Calculated properties

Ta2S5 in C2/c by r2SCAN+D3(BJ)-ATM (remark: doubtful) → one-third of the trace of the high-frequency dielectric tensor 14.21, directionally averaged long-wavelength refractive index 3.769
LiCuGa2Se4 in I-4, -0.75% uniaxial strain along [110] by DFT-PBEsol (remark: doubtful) → one-third of the trace of the high-frequency dielectric tensor 8.440, directionally averaged long-wavelength refractive index 2.905
BiYNa2TeSe3 in Pm by DFT-PBEsol → one-third of the trace of the high-frequency dielectric tensor 8.478, directionally averaged long-wavelength refractive index 2.912
AlAuHf in F-43m by DFT-PBEsol (remark: doubtful) → one-third of the trace of the high-frequency dielectric tensor 21.24, directionally averaged long-wavelength refractive index 4.609
BiAgF4 in I41/amd by AK13 → one-third of the trace of the high-frequency dielectric tensor 2.878, directionally averaged long-wavelength refractive index 1.696, birefringence (n_e − n_o) 0.032
Ca2Y2AgAuTe6 in Amm2, +1% biaxial strain in the (001) plane by DFT-PBEsol (remark: doubtful) → one-third of the trace of the high-frequency dielectric tensor 11.22, directionally averaged long-wavelength refractive index 3.349
CuAuK2Te2 in C2/m by r2SCAN+D4 → one-third of the trace of the high-frequency dielectric tensor 5.290, directionally averaged long-wavelength refractive index 2.300
ScTlF6 in R-3, +3.6% strain applied along the [0001] axis by DFT-r2SCAN → one-third of the trace of the high-frequency dielectric tensor 2.480, directionally averaged long-wavelength refractive index 1.575
AlNaTe2 in P-3m1 by DFT-PBEsol (remark: doubtful) → one-third of the trace of the high-frequency dielectric tensor 9.207, directionally averaged long-wavelength refractive index 3.034
PbCd3Te4 in Cm by DFT-PBEsol (remark: doubtful) → one-third of the trace of the high-frequency dielectric tensor 11.04, directionally averaged long-wavelength refractive index 3.322
MgSiAsP in I212121 by SOGGA (remark: doubtful) → one-third of the trace of the high-frequency dielectric tensor 9.695, directionally averaged long-wavelength refractive index 3.114
NaHTe in C2 by EV93 → one-third of the trace of the high-frequency dielectric tensor 3.052, directionally averaged long-wavelength refractive index 1.747
ZrBi2CaO6 in R3 by DFT (LDA) → one-third of the trace of the high-frequency dielectric tensor 5.504, directionally averaged long-wavelength refractive index 2.346, birefringence (n_e − n_o) -0.081, wavenumber of the lowest-lying optical phonon at the Brillouin zone centre (negative if imaginary) 86.58 cm^-1
BaSnF6 in Fm-3m by AM05 → one-third of the trace of the high-frequency dielectric tensor 1.825, directionally averaged long-wavelength refractive index 1.351, birefringence (n_e − n_o) 0.000
YNaAs2O7 in C2 by r2SCAN+D3(BJ)-ATM → one-third of the trace of the high-frequency dielectric tensor 2.896, directionally averaged long-wavelength refractive index 1.702
W2CaSrO8 in I-4 by r2SCAN+D3(BJ) → one-third of the trace of the high-frequency dielectric tensor 3.501, directionally averaged long-wavelength refractive index 1.871, birefringence (n_e − n_o) 0.011
Al3InO6 in Cm by DFT-PBEsol → one-third of the trace of the high-frequency dielectric tensor 3.523, directionally averaged long-wavelength refractive index 1.877
TiZrSr2O6 in Pm by DFT-r2SCAN → one-third of the trace of the high-frequency dielectric tensor 3.218, directionally averaged long-wavelength refractive index 1.794
ZnMgLi2H6 in R3 by DFT-PBEsol → one-third of the trace of the high-frequency dielectric tensor 5.082, directionally averaged long-wavelength refractive index 2.254, birefringence (n_e − n_o) 0.039
Al2Ga4P3As3 in P-4m2, +3% strain applied along the [100] axis by DFT-PBEsol (remark: doubtful) → one-third of the trace of the high-frequency dielectric tensor 11.10, directionally averaged long-wavelength refractive index 3.331
Ga2SiTe in I-42d, +2% [001] uniaxial strain, lateral dimensions fixed by DFT-r2SCAN (remark: doubtful) → one-third of the trace of the high-frequency dielectric tensor 12.47, directionally averaged long-wavelength refractive index 3.531
PoGa2S4 in I4/m by r2SCAN+D3(BJ) → one-third of the trace of the high-frequency dielectric tensor 6.592, directionally averaged long-wavelength refractive index 2.568, birefringence (n_e − n_o) -0.357
TiAuAgLi2S4 in I222 by SG4 → one-third of the trace of the high-frequency dielectric tensor 6.181, directionally averaged long-wavelength refractive index 2.486
Al2BaS2Se2 in Cccm by DFT-PBEsol → one-third of the trace of the high-frequency dielectric tensor 5.025, directionally averaged long-wavelength refractive index 2.242
BeMg2ZnTe4 in P-42m by r2SCAN+D3(BJ)-ATM → one-third of the trace of the high-frequency dielectric tensor 6.110, directionally averaged long-wavelength refractive index 2.472, birefringence (n_e − n_o) -0.027
Sr2TeH2 in I4/mmm by DFT (LDA) → one-third of the trace of the high-frequency dielectric tensor 5.992, directionally averaged long-wavelength refractive index 2.448, birefringence (n_e − n_o) -0.005
Be2SbN3 in Cmc21, at 10 GPa by DFT (LDA) → one-third of the trace of the high-frequency dielectric tensor 6.196, directionally averaged long-wavelength refractive index 2.489
Na2GeTeO6 in R-3 by DFT-PBEsol (remark: doubtful) → one-third of the trace of the high-frequency dielectric tensor 4.828, directionally averaged long-wavelength refractive index 2.197
Ag2ZnMgCs2Se4 in C222 by DFT-PBEsol → one-third of the trace of the high-frequency dielectric tensor 5.522, directionally averaged long-wavelength refractive index 2.350
Mg4InGaP2N8 in Pm by r2SCAN+D3(BJ)-ATM → one-third of the trace of the high-frequency dielectric tensor 4.525, directionally averaged long-wavelength refractive index 2.127
Cd2Cu2KCsS4 in Cmm2 by DFT-PBEsol → one-third of the trace of the high-frequency dielectric tensor 5.173, directionally averaged long-wavelength refractive index 2.274
CsGeTeS2 in P1 by DFT-PBEsol (remark: doubtful) → one-third of the trace of the high-frequency dielectric tensor 7.490, directionally averaged long-wavelength refractive index 2.737